Calculated properties

Q: What does HSE06 give for the SrIn5 (10-10) surface (P6/mmm, No. 191) (13.4 Å thin film)?
A: The work function is 3.99 eV.

Q: What does LDA give for Y-site Sc in YIrZn (P31m, No. 157) (sublattice concentration 1/9)?
A: The near-Fermi-level density of states (DOS, window half-width ≈ 0.4 eV) is 0.473 states/eV per atom.

Task: estimate the r²SCAN result for a neutral Mo antisite on the W site (site 2 of 2) in TaW2MoS8 (Cm, No. 8) (simulation box of 24 atoms).
Answer: near-Fermi-level density of states (DOS, window half-width ≈ 0.4 eV) 0.237 states/eV per atom

Q: What does PET-OMat-S (machine-learned potential) give for Cs4IrRhBr10 (I4/mmm)?
A: The frequency of the highest optical mode at Γ in the computed cell is 217.1 cm-1.

Q: What does PBEsol give for a (101) film of CaCl2 (roughly 14 Å in thickness, outermost Cl sites occupied by Br)?
A: The valence band maximum below the vacuum level is 6.90 eV.

Q: What does PBEsol give for Br-site Te in a sheet of Sr2SeBr2 (sublattice concentration 1/14)?
A: The computed max. energy gap near EF is 2.613 eV and the computed energy of the lowest unoccupied state relative to the highest occupied state is 0.243 eV.

Task: estimate the r²SCAN result for Bi substituting for As (8-fold site) in V3As2 (P4/m) (1 in 16) (remark: doubtful).
Answer: cell length a 9.542 Å, c lattice constant 3.375 Å, avg. dopant–NN distance (8 neighbors) 2.777 Å and volumetric strain based on volume per atom 1.928 %

Q: What does HSE06 give for Cs3KNiO4 (Cm, No. 8)?
A: The mean atomic volume is 23.1 Å^3/atom.

Task: estimate the PBEsol result for neutral Li in an interstitial position in TlHgInCl6 (P312, No. 149) (27-atom cell, chemical potentials of the pure elements).
Answer: formation energy E_f -1.26 eV

Q: What does HSE12 give for O-site Se (3-fold site) in ZnIn2TiO6 (R3, No. 146) (sublattice concentration 1/24)?
A: The computed max. energy gap near EF is 3.408 eV and the computed energy of the lowest unoccupied state relative to the highest occupied state is 3.408 eV.

Task: estimate the BEEF-vdW result for BaSrIr2O6 (P3m1, No. 156).
Answer: heat of formation -1.65 eV atom⁻¹

Task: estimate the PBEsol result for the (11-20) surface of Sn2Ge3SeTe4 (R3m) (4.3 Å film).
Answer: E_surf 0.27 J m⁻²

Task: estimate the r²SCAN result for ZrFeCo4 (F-43m).
Answer: cell length a 6.738 Å

Q: What does r²SCAN+D3(BJ) give for a sheet of SiTe (Cmc2_1, No. 36) (1 layer thick)?
A: The computed minimum direct band gap is 0.768 eV.

Task: estimate the r²SCAN result for Ge2Mg2Se3Te (Cm, No. 8).
Answer: mean atomic volume 23.5 Å^3/atom

Task: estimate the r²SCAN+rVV10 result for P substituting for S (site 7 of 9) in Hf3Zr2S9Se (P3m1) (1 in 27).
Answer: M_tot per cell 0.998 μ_B and largest local magnetic moment (spin contribution) 0.378 μ_B

Q: What does PBEsol give for a neutral vacancy on the Mo sublattice (next to 1 S and 5 Se) in a sheet of Mo3S2Se4 (simulation box of 27 atoms) (remark: doubtful)?
A: The computed max. energy gap near EF is 0.571 eV.

Q: What does optPBE-vdW give for Ti-site W in Mg2TiPd9 (P4/mmm, No. 123) (sublattice concentration 1/4) (remark: doubtful)?
A: The ΔE_sub is 1.93 eV.

Task: estimate the r²SCAN+SOC result for the BaCa2Mg (110) surface (P4mm, No. 99) (8.7 Å thin film) (remark: doubtful: it includes the strain energy of another functional's geometry).
Answer: E_surf 0.46 J m⁻²

Task: estimate the optB86b-vdW result for Sb substituting for Pb (next to 3 Se and 3 Te) in Pb4SSe2Te (R3m) (1 in 16) (remark: doubtful: it includes the strain energy of another functional's geometry).
Answer: ΔE_sub 1.27 eV

Task: estimate the HSE06 result for a neutral vacancy on the H sublattice in hexagonal LaH3O3 (simulation box of 28 atoms).
Answer: computed energy of the lowest unoccupied state relative to the highest occupied state 2.654 eV, M_tot per cell 1 μ_B and largest local magnetic moment (spin contribution) 0.901 μ_B

Task: estimate the PBEsol result for Al-site Ge in NiAs-type AlP (sublattice concentration 1/36).
Answer: ΔE_sub 1.13 eV

Q: What does r²SCAN give for O-site Cl in SrLu2O4 (I4_1/amd, No. 141) (sublattice concentration 1/16)?
A: The ΔE_sub is 4.07 eV.

Task: estimate the r²SCAN result for As-site Ge in Ga4As3Bi (P-43m, No. 215) (sublattice concentration 1/12).
Answer: cell length a 5.837 Å, avg. dopant–NN distance (4 neighbors) 2.450 Å and volumetric strain based on volume per atom -0.185 %

Q: What does r²SCAN+rVV10 give for Co5NiAl6 (P2/m, No. 10)?
A: The near-Fermi-level density of states (DOS, window half-width ≈ 0.4 eV) is 0.511 states/eV per atom.

Q: What does PBEsol give for the (101) surface of La4YIn5 (P4/mmm) (11.2 Å film)?
A: The E_surf is 1.16 J m⁻².

Task: estimate the HSEsol result for a sheet of Sn2PtSe6 (P-31m, No. 162) (4-layer stack).
Answer: computed minimum direct band gap 1.761 eV

Task: estimate the r²SCAN result for the Ti3Rh4Au (10-10) surface (R-3m, No. 166) (5.0 Å thin film).
Answer: computed bandgap energy 0.00 eV

Q: What does r²SCAN give for a (100) film of Sc4Ga2O (≈8-Å-thick layer with the outermost Sc substituted by Al, indices in the ordered crystal's lattice basis)?
A: The work function is 3.76 eV.

Task: estimate the SevenNet-0 (machine-learned potential) result for a neutral vacancy on the Pr sublattice in PrCu2Ge2 (I4/mmm, No. 139) (25-atom cell, chemical potentials of the pure elements).
Answer: formation energy E_f 3.64 eV

Task: estimate the r²SCAN result for Ti-site Sb in Ag3TiF7 (R3m, No. 160) (sublattice concentration 1/4).
Answer: cell length a 7.238 Å, c lattice constant 9.807 Å, avg. dopant–NN distance (7 neighbors) 2.035 Å and volumetric strain based on volume per atom 2.020 %

Q: What does HSE12s give for half-Heusler HoAuPb?
A: The near-Fermi-level density of states (DOS, window half-width ≈ 0.2 eV) is 1.415 states/eV per atom, the spin polarization P close to the Fermi level is -64.23 % and the largest local magnetic moment (spin contribution) is 3.247 μ_B.